crystal & space group & system & theory & remark & result \\
\hline
CH3C adsorbate on Mo(110) & - & - & rev-vdW-DF2 & - & minimum adsorbate–surface C–Mo distance 2.07 Å; carbon–carbon bond length in the adsorbate 1.52 Å; intra-adsorbate C–H bond length 1.10 Å \\
gas-phase dissociative electron attachment e⁻ + CHF2CH2 → CH2=CF2 + H⁻ & - & parent molecule: 2,2-difluoroethyl radical & B2GP-PLYP-D3(BJ)//ωB97X-D3(BJ) & not checked against measurements & 0 K thermochemical threshold energy 1.00 eV \\
step in which surface-bound Al(N(CH3)2)2 and NiCl2 react to leave Al(N(CH3)2)2Cl and NiCl bound to the (110) face of NiAl terminated by aluminum and nickel & - & - & rev-vdW-DF2 & this method missed its lab check; a lower minimum lies just before the saddle; the top lies below the separated reactants or products & ΔE‡ from the separately adsorbed reactants -0.31 eV \\
amorphous InGaZnO4 of low density (4.75 g/cm³) & - & O atom (bonded to 2 In and 1 Ga; 2.74 Å from the defect) at an O vacancy holding one H (charge +1; as H on metal; the missing O was bonded to 2 In and 1 Ga; nearest metals Ga at 1.7 Å, In at 2.0 Å, In at 2.4 Å, Ga at 3.3 Å and Zn at 3.8 Å) & HSE06 on r²SCAN geometries & such values missed their lab check; a learned potential made the glass & electric quadrupole coupling constant C_Q of the O-17 nucleus 5.84 MHz \\
2×1-reconstructed clean Si(001) & - & reaction SiH3CH3(g) → SiH2CH3* + H* (dissociative adsorption) at facing atoms of two dimer rows (bare Si and bare Si), A = 2.36 nm² per surface cell & transition-state theory on RPBE//r²SCAN+rVV10 & r2SCAN+rVV10 missed its lab check on barriers; a lower path may exist; a state with two lone dangling bonds may have a lower, spin-polarized form & log10 of the reaction rate per free site in s⁻¹ from the gas at 1 Torr and 400 °C -0.8; log10 of the reaction rate per free site in s⁻¹ from the gas at 1 Torr and 600 °C -0.2; log10 of the reaction rate per free site in s⁻¹ from the gas at 1 Torr and 800 °C 0.2; log10 of the reaction rate per free site in s⁻¹ from the gas at 1 Torr and 1000 °C 0.5 \\
cubic boron arsenide & F-43m & Ge_B center, defect charge +1, carrier-phonon scattering not included & PBEsol (partly with r²SCAN force constants) + T-matrix and Boltzmann transport & the same calculation in r2SCAN missed its lab check on dopants that give free carriers; from a small supercell, whose images affect the defect strongly & lattice thermal conductivity κ_L (300 K, 1e17 defects/cm³) 1240 W/(m·K); lattice thermal conductivity (LTC) with 1 × 10^18 defects/cm^3 at T = 300 K 1100 W/(m·K); lattice thermal conductivity at 300 K for a defect concentration of 1 × 10¹⁹ cm⁻³ 604 W/(m·K); lattice thermal conductivity (LTC) with 1 × 10^20 defects/cm^3 at T = 300 K 193 W/(m·K); lattice thermal conductivity κ_L (300 K, 1e21 defects/cm³) 65.7 W/(m·K) \\
the gas-phase dissociative electron attachment e⁻ + Ti(OiPr) → Ti + OiPr⁻ & - & - & B2GP-PLYP-D3(BJ)//ωB97X-D3(BJ) & not checked against measurements; a ground state's spin is unsure & 0 K thermochemical threshold energy 2.16 eV \\
Mo adatom on pseudomorphic 2 ML Ta/W(110) & - & - & RPBE & the same calculation in r2SCAN+rVV10 missed its lab check on metal adatoms; the added element's arrangement is assumed & adatom adsorption energy, E_ads = E(slab+atom) − E(slab) − E(atom) -4.297 eV \\